the reaction CH3OH* → CH2OH* + H* on Ir(111) precovered with 1.9 acac per nm², 1.61 nm² cell, acac: acetylacetonate
functional: harmonic transition-state theory on RPBE//rev-vdW-DF2
remark: the reactant is unbound in this method, so this means little
200 °C forward rate constant, log10(k/s⁻¹): 8.5
300 °C forward rate constant, log10(k/s⁻¹): 9.3
400 °C forward rate constant, log10(k/s⁻¹): 10.0

bare Rh(111) substrate, ordered monolayer of the amine C18H39N (R-NH2 → RNH2*, R = octadecyl), 5.36 molecules per nm², 1 per cell
functional: rev-vdW-DF2
remark: this kind of calculation missed its lab check; such changes were mostly too negative
coating-induced work function change: -3.38 eV

(V_O + H) near the interface of polar-oriented GaN with overlying SiO2, 1.4 Å into the amorphous SiO2 from interface 2, the N face, (000-1), of GaN against SiO2
functional: HISS
remark: one site in one model; not checked against measurements
dissociation energy for release of a free H atom, defect charge q = 0 in both initial and final states: 0.86 eV

glassy TiSi2O6, one NH3 molecule, at one cell's lowest site, centred 2.26 Å from the nearest atom of the undisturbed glass, closest contact H to O 1.79 Å, at rest
functional: r²SCAN+rVV10
remark: a learned potential made the glass; bonds of the glass change
highest harmonic frequency of the guest (host atoms fixed): 3500 1/cm
2nd highest harmonic frequency of the guest (host atoms fixed): 3430 1/cm
harmonic wavenumber ν̃ of the 3rd highest guest mode in a rigid glass matrix: 3260 1/cm
4th highest harmonic frequency from the guest-only partial Hessian: 1640 1/cm
5th highest harmonic frequency from the guest-only partial Hessian: 1610 1/cm
6th highest harmonic frequency from the guest-only partial Hessian: 1320 1/cm

Ta(CH3)3Cl2* on Al3Ta(110) (Al-terminated) with 17.9 Ta per nm² pre-adsorbed, 1.4 nm² cell
functional: RPBE//rev-vdW-DF2
remark: the same calculation in rev-vdW-DF2 missed its lab check on clean surfaces; it may split as it lands; it binds differently on the clean surface
adsorption energy penalty vs. the clean surface (positive = weaker binding): -3.68 eV

YAG (YAG), Rh_Al, on the 16a site with 6 O neighbours at a mean 1.92 Å
functional: DFT (r2SCAN)
Bader charge of the Rh atom in charge state +3: 2.01 e
Bader charge of the Rh atom in charge state +2: 1.90 e
Bader charge of the Rh atom in charge state +1: 1.70 e
Bader charge of the Rh atom in charge state 0: 1.38 e
Bader charge of the Rh atom in charge state -1: 1.02 e
Bader charge of the Rh atom in charge state -2: 0.63 e

gaseous Ti(OMe)3(OMe2), name: (dimethyl ether)trimethoxotitanium
functional: ωB97M-V//ωB97X-D3(BJ)
remark: not checked against measurements
adiabatic ionization potential: 5.07 eV

RhSi (Pnma), free-standing 0.94 nm diameter [100] nanowire, 28 atoms per repeat, as Rh14Si14, 300 K, current along the wire
functional: RPBE on rescaled r²SCAN geometries
remark: not checked against measurements; partly reconstructed from the ideal cut
ballistic Landauer conductance at μ − EF = -0.2 eV: 2.56 G₀
ballistic Landauer conductance at μ − EF = -0.1 eV: 1.31 G₀
ballistic Landauer conductance at μ − EF = +0.1 eV: 2.91 G₀
ballistic Landauer conductance at μ − EF = +0.2 eV: 1.90 G₀

amorphous indium gallium zinc oxide with an atomic ratio of In:Ga:Zn = 3:1:2, Zn atom (bonded to 4 O; 3.99 Å from the defect) at interstitial H (charge -1; as a hydroxyl; nearest metals Zn at 2.4 Å, Zn at 2.5 Å, Ga at 2.9 Å, Ga at 3.2 Å and In at 3.3 Å)
functional: HSE06 on r²SCAN geometries
remark: such values missed their lab check; a learned potential made the glass; it may ionize in a larger cell; metals trap two of the electrons, and in HSE06 such forms are almost never as stable as charge +1; includes a lasting rearrangement of the glass; the sign means little, as η is near 1
⁶⁷Zn quadrupole coupling C_Q (eQV_zz/h): -19.2 MHz

the reaction RuCl2(CO)3* → RuCl(CO)3* + Cl* on Ru(0001) precovered with 15.7 Zn per nm², 1.02 nm² cell
functional: RPBE//rev-vdW-DF2
transition-state level on the energy profile, with the gas-phase reactant as zero: -0.44 eV
transition-state destabilization relative to the clean surface, both energies referenced to the gas (positive = less stable): 2.25 eV

a regular Ga-O bond near the interface of Al2SiO5 on GaN(0001), 0.1 Å into the amorphous Al2SiO5 from interface 1, the Ga face, (0001), of GaN against Al2SiO5, total charge 0, reaction: Ga-O + H2 → Ga-H + H-O
functional: HISS
remark: one path at one site in one model; not checked against measurements
Ea (forward): 1.21 eV

RuAl(110) with 6.0 Cl per nm² on the terrace, etch step *RuCl3 + *Cl → RuCl4(g) (the Ru is an adatom, and takes Cl from the terrace), 1.00 nm² cell
functional: RPBE//r²SCAN+rVV10
remark: not checked against measurements; its electronic state is in doubt; r2SCAN+rVV10's magnetism here may be an artefact; the saddle may be that of another motion
ΔE‡: 0.35 eV
reverse activation energy from the adsorbed products: -0.01 eV